AlN [Pmn21] by r2SCAN, an upper bound => depth of the polar well 0.7 meV per atom, barrier to reversing the polarisation 106.2 meV per atom
TaOBr3 [P21/m] by DFT (PBEsol) => density 4.31 g/cm³, energy above competing phases -5 meV/atom